Simulation summary

According to r2SCAN+D4, Sb4STe5 in Cm (remark: doubtful: the gap is so narrow that the bands may be inverted) has a harmonic mean of the directional hole effective masses of 0.141 mₑ.

According to GGA-PBEsol, tetragonal BiGaHf₂Ni₂ in #122 has a harmonic mean of the directional hole effective masses of 0.545 mₑ, a modulus of rigidity (Hill average) of 76.23 GPa, a Young's modulus E in the Hill approximation of 192.2 GPa, a C11 of 242.7 GPa and a C12 of 81.63 GPa.

According to GGA-PBEsol, Mn2SeSO8 in Amm2 has a harmonic mean of the directional hole effective masses of 1.146 mₑ, a maximum site-projected spin moment of 4.035 μB and an enthalpy of mixing ΔH_mix from the Cmcm end members MnSO₄ and MnSeO₄ of 5.752 meV atom⁻¹.

According to r2SCAN+SOC, HgP2 in Cm (remark: doubtful) has a harmonic mean of the directional hole effective masses of 1.857 mₑ.

At the r²SCAN level, Hg3Zn3Se2S2Te2 in Cm shows a harmonic mean of the directional hole effective masses of 0.133 mₑ and an enthalpy of mixing ΔH_mix from the Cm end members Hg₃Zn₃Se₄Te₂ and Hg₃Zn₃S₄Te₂ of -6.794 meV atom⁻¹.

According to GGA-PBEsol, monoclinic Be₃HgTe₆Zn₂ in #8 has a harmonic mean of the directional hole effective masses of 0.441 mₑ.

According to LDA, a two-dimensional crystal of monoclinic HfSe₄Te in #10 (3-layer stack) (remark: doubtful) has a harmonic mean of the directional hole effective masses of 0.240 mₑ.

According to LDA, a sheet of SbSe2 in C2/m (2 layers) has a harmonic mean of the directional hole effective masses of 0.313 mₑ.

According to r²SCAN, tetragonal As₂SiSr in #122 has a harmonic mean of the directional hole effective masses of 0.303 mₑ.

At the rVV10 level, a sheet of Ge3As2P in C2/m (1 layer) shows a harmonic mean of the directional hole effective masses of 1.204 mₑ.

At the HSE level, Ag2GaBS4 in C2 shows a harmonic mean of the directional hole effective masses of 0.809 mₑ.

According to rVV10, orthorhombic GaInS₂Se in #36 has a harmonic mean of the directional hole effective masses of 0.736 mₑ, a modulus of rigidity (Hill average) of 18.77 GPa, a Young's modulus E in the Hill approximation of 48.36 GPa and a Poisson's ratio (Voigt–Reuss–Hill average) of 0.288.